| compound | space group | case | functional | result |
|---|---|---|---|---|
| dicobalt carbide | Pnnm | -2.25% (001) biaxial strain, out-of-plane dimension fixed | HSE06 | density of states within about 0.2 eV of the Fermi level 0.429 states/eV per atom; energy relative to the unstrained cell 19.55 meV/atom; mean in-plane stress, positive in tension -17.14 GPa |
| V₃Se₂ | I4/mmm | - | LDA | density of states within about 0.2 eV of the Fermi level 0.688 states/eV per atom |
| AgSr2LaSe4 | P2/m | - | LDA | formation energy -1.60 eV per atom |
| Ta2VMoC4 | R3m | - | BEEF-vdW | volume 10.5 Å³ per atom |
| MnFe₃ | Pm-3m | - | MEAM (force field) | bulk modulus 164 GPa |
| Ga₂AlPSb₂ | Imm2 | - | r2SCAN | volume 25.9 Å³ per atom |
| ordered ZnSe₀.₅Te₀.₅ | I-42d | - | r2SCAN | volume 25.5 Å³ per atom |
| B2 HfNi | Pm-3m | - | r2SCAN | volume 15.8 Å³ per atom |